DFT results

[DFT-r2SCAN] MnNi9Cu2 [P4/mmm]: logarithmic derivative of the magnetic moment with respect to volume = 0.81, bulk modulus B = 198 GPa
[DFT-r2SCAN] MgCr4S8 [R3m]: logarithmic derivative of the magnetic moment with respect to volume = 0.53, bulk modulus B = 60.2 GPa
[DFT-r2SCAN] Sc3GaN [#63]: logarithmic derivative of the magnetic moment with respect to volume = -0.27, bulk modulus B = 107 GPa
[DFT-r2SCAN] Ni2Rh [#71]: logarithmic derivative of the magnetic moment with respect to volume = 0.87, bulk modulus B = 226 GPa
[r²SCAN+rVV10] 2H-NbSe2 [P63/mmc]: logarithmic derivative of the magnetic moment with respect to volume = 0.80, bulk modulus B = 34.7 GPa; vs observed: bulk modulus = 41 GPa
[DFT-r2SCAN] L10 CrPt [#123]: logarithmic derivative of the magnetic moment with respect to volume = 0.91, bulk modulus B = 195 GPa
[DFT-r2SCAN] TiNi3Zn2 [#123]: logarithmic derivative of the magnetic moment with respect to volume = 0.67, bulk modulus B = 169 GPa
[DFT-r2SCAN] Y3Ag2 [I4/mmm]: logarithmic derivative of the magnetic moment with respect to volume = -0.35, bulk modulus B = 61.3 GPa
[DFT-r2SCAN] Ca3La2Ir3O14 [#12]: logarithmic derivative of the magnetic moment with respect to volume = 0.25, bulk modulus B = 150 GPa
[DFT-r2SCAN] Ca5Ga2Sb [#140]: logarithmic derivative of the magnetic moment with respect to volume = -0.14, bulk modulus B = 34.6 GPa
[DFT-r2SCAN] C1b MnCoSb: logarithmic derivative of the magnetic moment with respect to volume = 1.26, bulk modulus B = 102 GPa
[r²SCAN+rVV10] Y6NiTe2 [P-62m]: logarithmic derivative of the magnetic moment with respect to volume = 0.50, bulk modulus B = 63.4 GPa